DFT results

Sr7BeMn16F48 (space group Cm) | HSE06 (remark: the magnetic order is undecided) | maximum magnetic moment on an individual atom: 4.25 μ_B | magnetic polarization J: 0.00 T | E(lowest non-FM order) − E(FM): -2 meV per magnetic atom
SrLa3Mn2Ta2O12 (space group P1) | r2SCAN | maximum magnetic moment on an individual atom: 4.12 μ_B | magnetic polarization J: 0.40 T | E(lowest non-FM order) − E(FM): 12 meV per magnetic atom
ThFe5 (space group P6/mmm) | r2SCAN | maximum magnetic moment on an individual atom: 2.69 μ_B | magnetic polarization J: 1.47 T | absolute DOS spin polarization at E_F: 59 % | E(lowest non-FM order) − E(FM): 132 meV per magnetic atom
UCrC2 (space group Pnma) | r2SCAN | maximum magnetic moment on an individual atom: 1.49 μ_B | magnetic polarization J: 0.00 T | absolute DOS spin polarization at E_F: 0.00 % | E(lowest non-FM order) − E(FM): -55 meV per magnetic atom